Simulation summary

r2SCAN+rVV10 predicts that zb-Al0.67Sc0.33N:Mg,Hf with Mg on 4.17% and Hf on 4.17% of cation sites (zero pressure, one Al28Sc16Hf2Mg2N48 SQS) has an average AIM (Bader) charge of Al of 2.48 e, an average AIM (Bader) charge of Sc of 1.86 e, an average AIM (Bader) charge of Mg of 1.69 e, an average AIM (Bader) charge of Hf of 2.29 e and an average AIM (Bader) charge of N of -2.23 e.
r2SCAN+rVV10 predicts that Y-substituted AlN in the layered hexagonal phase, kept flat, with Y at 33.3% cation-site occupancy (-3% biaxial strain relative to the wurtzite phase's (0001) plane, one Al32Y16N48 SQS cell) has an average AIM (Bader) charge of Al of 2.46 e, an average AIM (Bader) charge of Y of 1.98 e and an average AIM (Bader) charge of N of -2.30 e.
r2SCAN+rVV10 predicts that zinc blende AlN with In on 8.33% of the cation sites and Gd on 8.33% of the cation sites (stress-free, one quasi-random Al40In4Gd4N48 cell) has an average AIM (Bader) charge of Al of 2.49 e, an average AIM (Bader) charge of Gd of 1.84 e, an average AIM (Bader) charge of In of 1.48 e and an average AIM (Bader) charge of N of -2.35 e.